Computed values

Calculations on C on Al's site in α-Al2O3 [R-3c] (charge 0, spin 1/2, about C3 symmetry) with r2SCAN on HSE06 geometries yield a net unpaired spin on all aluminum atoms combined of 0.04 electrons, a net unpaired spin on all carbon atoms combined of 0.72 electrons and a net unpaired spin on all oxygen atoms combined of 0.23 electrons.

Calculations on P on the Al site in AlN (aluminum nitride) (charge -3, spin 1/2, about C1 symmetry) with DD-PBE0 on HSE06 geometries (remark: this charge is never the stable one) yield a net unpaired spin on all aluminum atoms combined of 0.14 electrons, a net unpaired spin on all nitrogen atoms combined of 0.34 electrons and a net unpaired spin on all phosphorus atoms combined of 0.52 electrons.